DFT results

| formula | case | theory | remark | result |
|---|---|---|---|---|
| freestanding Hf0.5Zr0.5O2 membrane with (001) faces and 6 cation layers, derived from the polar oIII polymorph (Pca2_1) | polar axis c, Hf and Zr in alternate planes, 1×2 cell, with 2 × (OH⁻ added on the positive face and H⁺ added on the negative face), doped with 2 La for Hf and 1 O vacancy per 53 Å² cell, dopants in the outermost cation layer at the polarization's negative face | r²SCAN on r²SCAN+rVV10 geometries | not checked against measurements | dopant solution energy (source: hexagonal La2O3, sink: monoclinic HfO2) -0.744 eV per La |
| vacuum-separated HfO2 (001) slab containing 6 cation layers and constructed from the monoclinic structure (space group P21/c) | 2×1 cell, bare, doped with 1 La for Hf and 1 interstitial H per 53 Å² cell, dopants in the outermost cation layer | LDA on r²SCAN+rVV10 geometries | not checked against measurements | solution energy E_sol referenced to h-La2O3, H2O and m-HfO2 -2.723 eV per La; change in vacuum-level offset upon doping (face nearer the dopants minus far face) -1.07 eV |